- SrCd5 in P6/mmm, no. 191: DFT-LDA E_f -0.19 eV per atom
- ZnLa2N2 in I4/mmm: r2SCAN+D3(BJ) E_f -1.21 eV per atom
- CuPdAg4 in C2/m, no. 12: HSE06 hybrid DFT E_f -0.03 eV per atom
- RbCa3ZnPAs2 in Pmm2: r2SCAN meta-GGA E_f -0.90 eV per atom
- Ca3BBiO3 in P63/mmc, no. 194: DFT (PBEsol) E_f -2.37 eV per atom
- Ir2ZnAl in P4/mmm, no. 123: r2SCAN meta-GGA E_f -0.68 eV per atom
- LiCaTeI in R3m, no. 160: PBEsol+D3(BJ) E_f -1.33 eV per atom
- KTaF6 in R-3, no. 148: DFT (PBEsol) E_f -3.28 eV per atom
- Hf3NbC4 in Pm-3m, no. 221: PET-OMAD-S (machine-learned potential) E_f -0.94 eV per atom
- Cs4Na2PAs in P-6m2: r2SCAN+SOC E_f -0.42 eV per atom
- Cd2ZnSSe2 in P3m1, no. 156: DFT-LDA (remark: doubtful: it includes the strain energy of another functional's geometry) E_f -0.59 eV per atom
- TiZn5 in Cmmm: r2SCAN meta-GGA E_f -0.14 eV per atom
- YZrSnC in P-6m2, no. 187: DFT (PBEsol) E_f -0.76 eV per atom
- Zr4VWN6 in C2/m: r2SCAN meta-GGA (remark: not the ground state) E_f -1.50 eV per atom
- Y3RuNi2 in P4/mmm, no. 123: SevenNet-0 (machine-learned potential) E_f -0.37 eV per atom
- Sc4PN3 in Pm-3m: PET-OMat-S (machine-learned potential) E_f -1.51 eV per atom